DFT results

## graphite(0001) surface, one impact of a neutral 14 eV Ar atom, polar angle of incidence 45°, impact parameters of 1.90 Å and 0.92 Å with respect to two first-layer C atoms, surface temperature 0 K, evaluated when the force on the projectile peaks
r²SCAN results
remark: not checked against measurements; one trajectory, not a mean
potential energy (relative to the slab at rest and the projectile far away): 4.65 eV

## wurtzite AlN with Zn on 4.17% of the cation sites and Ge on 4.17% of the cation sites, stress-free, one quasi-random Al44Zn2Ge2N48 cell, single domain
LDA results
remark: not checked against measurements
elastic constant C11: 389 GPa
elastic constant C12: 142 GPa
elastic constant C13: 111 GPa
elastic constant C33: 373 GPa
elastic constant C44: 112 GPa

## zircon-type ZrSiO4, As_i diffusion, path: the lowest for long-range travel along one line, charge -1
PBEsol results
remark: a rival form or path lies close; not checked against measurements
migration volume (positive if pressure raises the barrier): 1.6 Å³
slope of the migration barrier with tensile biaxial strain in the (001) plane: -51 meV/%
slope of the migration barrier with tensile strain under uniaxial stress along [100]: -24 meV/%

## gaseous HfF4(SMe2)
PBE0-D3(BJ) results
Hf-F distance (centre to ligand): 1.908 Å
Hf-S distance (centre to ligand): 2.816 Å
intrinsic atomic orbital charge on the central Hf: 1.86 e
Bader charge on the central Hf: 2.79 e

## Si-substituted Pbca HfO2 (antipolar orthorhombic), Si/(all cations) = 6.25%, coherent with the (111) plane of the polar phase at +2% biaxial strain, in its own most stable orientation, one SQS supercell (Hf30Si2O64)
PBEsol results
remark: not checked against measurements
shortest edge of the pseudocubic cell: 5.036 Å
middle edge of the pseudocubic cell: 5.072 Å
longest edge of the pseudocubic cell: 5.235 Å

## the reaction CH2CHCH2* → CH2CH* + CH2* on Si-terminated PtSi(011) (axes b < a < c)
harmonic transition-state theory on rev-vdW-DF2 results
remark: this method missed its lab check on barriers
log10 of the forward rate constant in s⁻¹ (200 °C): -7.3
log10 of the forward rate constant in s⁻¹ (300 °C): -3.5
log10 of the forward rate constant in s⁻¹ (400 °C): -0.8
log10 of the backward rate constant in s⁻¹ (300 °C, per site at unit coverages): 2.0

## V_O filled by one H in amorphous In-Ga-O, In:Ga = 3:1, 0 charge state, H–Ga bond length 1.54 Å, shortest H···O distance 2.26 Å
r²SCAN results
remark: a learned potential made the glass
Bader charge of H: -0.39 e

## gas-phase reaction Si(OMe)3(OiPr) → Si(OH)(OMe)3 + propene
ωB97M(2)//PBE0-D3(BJ) results
remark: not checked against measurements
reaction enthalpy at 298 K: 64.5 kJ/mol

## transition state of the gas-phase oxidative addition Ru(C2H5)Cp(CO) + HI → RuH(C2H5)CpI(CO), singlet pathway
ωB97X-D3(BJ) results
I-H distance (breaking bond): 1.62 Å
I-H Mayer bond order (breaking bond): 0.89
Ru-I distance (forming bond): 2.75 Å
Ru-I Mayer bond order (forming bond): 0.53
Ru-H distance (forming bond): 2.48 Å
Ru-H Mayer bond order (forming bond): 0.07

## cleavage of free FeBr2(CO)4⁺ into FeBr(CO)4 and Br with the charge retained on the Br fragment
ωB97M-V//ωB97X-D3(BJ) results
remark: not checked against measurements; the double hybrid and the other functionals disagree
dissociation energy at 0 K: 5.22 eV

## isolated neutral Ni–Y atom pair, lowest electronic state obtained, classical binary collision, repulsive part of the potential only, energy in the centre-of-mass frame
scalar-relativistic r2SCAN results
remark: not checked against measurements
momentum-transfer cross section (at 100 eV): 3.65 Å²
momentum-transfer cross section (at 300 eV): 2.35 Å²
momentum-transfer cross section (at 1000 eV): 1.36 Å²
momentum-transfer cross section (at 3000 eV): 0.713 Å²

## Si28B6P4O75 model of BPSG with three B and two P for every 14 Si, reaction B-O + NH3 → B-NH2 + H-O of one molecule with one B-O bond, one bond selected for low product energy, r = 1.36 Å, CN(attacked B) = 3 O, CN(leaving O) = 1 B + 1 Si, angle at the leaving atom 149°
r2SCAN on r2SCAN+rVV10 geometries results
remark: not checked against measurements; the glass is a bond-switching model
energy of the molecule beside the bond before it reacts (relative to the free gas and the empty glass): -0.69 eV